DFT results

PBEsol run on intermetallic CrGa2 (P6/mmm) finished: formation energy = 0.19 eV per atom
PBEsol run on Pt3Pd2Cu (P-3m1) finished: lowest optical phonon at the zone centre (negative if imaginary) = 39.97 cm⁻¹, resistivity from phonons at 300 K (in the basal plane) = 8.454 μΩ cm, resistivity from phonons at 300 K (along c) = 13.60 μΩ cm, electron-phonon coupling constant λ = 0.325, electrons' mean free path at 300 K = 7.512 nm
AM05 run on intermetallic Ca2Ag3Au (R-3m) finished: density of states within about 0.2 eV of the Fermi level = 0.619 states/eV per atom
PBEsol run on MgMn2NAs (Cmcm) finished: formation energy = -0.41 eV per atom
GFN1-xTB (tight binding) run on copper cadmium iodide (Cu2CdI4) (P-42m) finished: lowest optical phonon at the zone centre (negative if imaginary) = 45.53 cm⁻¹
HSE06 run on B6P2AsSb3 (P3m1) finished: formation energy = 0.10 eV per atom
r2SCAN+rVV10+SOC run on lead titanium niobium oxide (Pb2TiNbO6) (P4/mmm), biaxial ε∥ = -1%, (001) plane finished: density of states within about 0.2 eV of the Fermi level = 0.280 states/eV per atom, energy relative to the unstrained cell = 3.037 meV/atom, mean in-plane stress, positive in tension = -4.013 GPa
PET-OMat-S (machine-learned potential) run on CuAu-ordered Ga0.5Al0.5N, at 6 GPa finished: mean lattice thermal conductivity at 300 K = 152.8 W/(m K), lattice thermal conductivity across the c axis at 300 K = 169.6 W/(m K), lattice thermal conductivity along the c axis at 300 K = 119.0 W/(m K), mean lattice thermal conductivity at 300 K with a single isotope of each element = 165.4 W/(m K)
rMS-RPBEl run on vanadium chromium boride (VCrB) (Ima2) finished: volume = 9.9 Å³ per atom
SCAN0 run on KSbSe2 (R-3m) finished: calculated band gap = 2.00 eV
rVV10 run on molybdenum titanium telluride (Mo2TiTe6) (R-3), same cell size and shape as Hf2TiTe6 (remark: without LO-TO splitting) finished: highest zone-center phonon = 209 cm⁻¹
r2SCAN+rVV10 run on half-Heusler FeTaSb, biaxial ε∥ = +2.4%, (111) plane finished: energy relative to the unstrained cell = 18.80 meV/atom, mean in-plane stress, positive in tension = 7.120 GPa